Computed values

NiCuSb2 in P-3m1, (01-12) surface, no spin
functional: GGA-PBE
WF: 4.5 eV